Compound	Space group	Case	Theory	Remark	Result
Fe₂Ga₃(0001) surface	P3̄m1, No. 164	4.9 Å film	HSEsol	-	density of electronic states g(E) within roughly 0.2 eV on either side of the Fermi level 0.343 states/eV per atom; spin polarisation of the electronic states near the Fermi level -21.52 %; largest local magnetic moment (spin contribution) 2.663 μB
MoGeSi	P4/mmm	(110) surface, 4.6 Å film	PBEsol	-	density of electronic states g(E) within roughly 0.2 eV on either side of the Fermi level 0.800 states/eV per atom
GaSnBi(100) surface	I4mm, No. 107	12.0 Å film	HSE06	-	density of electronic states g(E) within roughly 0.2 eV on either side of the Fermi level 0.409 states/eV per atom
MgIr₄	I4/m, No. 87	-	r2SCAN	-	density of electronic states g(E) within roughly 0.2 eV on either side of the Fermi level 0.615 states/eV per atom
MgTiZn₂	-	(110) film, about 9 Å thick	r2SCAN	-	density of electronic states g(E) within roughly 0.2 eV on either side of the Fermi level 0.696 states/eV per atom
rutile iridium oxide(100) surface	-	9.0 Å film	PBEsol	doubtful: the cells may differ in a second way, such as a distortion that only some of them made, so their differences needn't come from the stated change	density of electronic states g(E) within roughly 0.2 eV on either side of the Fermi level 0.711 states/eV per atom
Ba₃Mg₂Zn(101) surface	P4/mmm, No. 123	11.7 Å film	LDA	-	density of electronic states g(E) within roughly 0.2 eV on either side of the Fermi level 0.919 states/eV per atom
IrNi₂	I4/mmm, No. 139	-	PBEsol	-	density of electronic states g(E) within roughly 0.2 eV on either side of the Fermi level 1.752 states/eV per atom; mean magnitude of the group velocity on the Fermi surface 2.874 10⁵ m/s